{"compound": "polar orthorhombic (Pca21) ZrO2 with Nd on 6.25% of the cation sites and compensating vacancies on 1.56% of the O sites", "system": "(111) film, -2% biaxial strain, Zr30Nd2O63 SQS cell, single domain, axis 1 = long axis, axis 3 ∥ P (fluorite reference)", "method": "LDA", "remark": "not checked against measurements", "elastic modulus C44 [GPa]": 66, "elastic modulus C55 [GPa]": 59, "elastic modulus C66 [GPa]": 88}
{"compound": "vapor-phase ligand metathesis of ZrH2F2 with SiH4 giving ZrH3F and SiH3F", "method": "transition-state theory with Eckart tunneling on CCSD(T)//ωB97X-D3(BJ)", "remark": "not checked against measurements; its basis overbinds saddles with such heavy atoms, so the barrier is probably too low", "log10(k_∞/cm³ molecule⁻¹ s⁻¹) at 100 °C": -27.7, "log10(k_∞/cm³ molecule⁻¹ s⁻¹) at 200 °C": -24.7, "log10(k_∞/cm³ molecule⁻¹ s⁻¹) at 300 °C": -22.7, "log10(k_∞/cm³ molecule⁻¹ s⁻¹) at 400 °C": -21.2}
{"compound": "fluorinated monoclinic HfO2(001), with 7.6 bridging F per nm²", "system": "surface Hf atom (bonded to 4 O and 2 F, and to O of the adsorbate; 1.0 Å below the adsorbate-free surface's top heavy atom) beside intact adsorbed H2O2, coverage 0.95 per nm²", "method": "r2SCAN ΔSCF on r2SCAN+rVV10 geometries", "remark": "its lab check passed, but had no case like this; one of several forms of this termination; the surface is metastable, as it has a lower form; its calibration, in a metal, may not carry over; less sure for a transition metal in a compound", "Hf 4f7/2 core ionization energy (relative to the vacuum level of the surface with no adsorbate, calibrated using one experimental peak) [eV]": 22.77}
{"compound": "cristobalite-like germanium diselenide", "space_group": "#122", "system": "Ti_i defect", "method": "r2SCAN+rVV10 with HSE06 band edges", "remark": "a lower state may be missing; less sure for a partly filled d or f shell; a charge may not be stable", "trap level E_t − E_v (2+/+) [eV]": 1.16, "trap depth E_c − E_t (2+/+) [eV]": 1.21, "trap level E_t − E_v (+/0) [eV]": 1.25, "trap depth E_c − E_t (+/0) [eV]": 1.12, "trap level E_t − E_v (2−/3−) [eV]": 2.15, "trap depth E_c − E_t (2−/3−) [eV]": 0.23}
{"compound": "H-covered Si(001)-2×1", "system": "band of the bend of SiH bonded to three Si (4 modes per cell) at the reacting site before the step BH3(g) + H* → BH2* + H2(g) (at a surface Si atom), 2.4 nm² cell", "method": "r2SCAN+rVV10", "remark": "not checked against measurements", "infrared intensity I_⊥ (per cell, field perpendicular to the surface plane) [km/mol]": 0.4}
{"compound": "perovskite superlattice with SrTiO3 and SrHfO3 layered parallel to the (110) plane", "system": "cation planes alternating 3 then 1, stress-free, P21, a ≤ b in pseudocubic axes, single domain at 0 K, constant-strain (clamped)", "method": "LDA", "remark": "the same calculation in r2SCAN+rVV10 missed its lab check; the cell is polar, so this may be a frozen ferroelectric's response; omits the quantum motion that keeps real SrTiO3 non-polar", "average total (electronic + ionic) dielectric constant": 79.6, "out-of-plane static dielectric constant": 75.9, "static ε_r (E ∥ a)": 99.8, "static ε_r along b": 82.9, "static permittivity parallel to the c axis": 56.1}
{"compound": "gaseous SnFI2", "system": "name: fluorodiiodotin", "method": "G0W0@ωB97X-D3(BJ)//ωB97X-D3(BJ)", "remark": "not checked against measurements", "electron binding energy of occupied level 7, numbered downward from the highest with degenerate levels taken together [eV]": 11.9, "electron binding energy of occupied level 8, numbered downward from the highest with degenerate levels taken together [eV]": 13.4, "electron binding energy of occupied level 9, numbered downward from the highest with degenerate levels taken together [eV]": 14.1, "electron binding energy of occupied level 10, numbered downward from the highest with degenerate levels taken together [eV]": 14.2, "electron binding energy of occupied level 11, numbered downward from the highest with degenerate levels taken together [eV]": 16.4, "electron binding energy of occupied level 12, numbered downward from the highest with degenerate levels taken together [eV]": 16.8}
{"compound": "platinum", "space_group": "#225", "system": "{100}-microfaceted close-packed step (A step) on the (111) surface, obtained from the unreconstructed stepped (335) surface with single-layer steps and 8.8 Å terraces", "method": "LDA on rescaled PBEsol geometries", "remark": "the same calculation in r2SCAN+rVV10 missed its lab check", "ledge formation energy per edge repeat unit [meV]": 406, "step energy per unit length [meV/Å]": 147.3}